Simulation summary

tetragonal Cu2 Ge1 Mg1 Se4 [I4̄2m] / LDA (remark: doubtful: it includes the strain energy of another functional's geometry) / energy of formation -0.46 eV per atom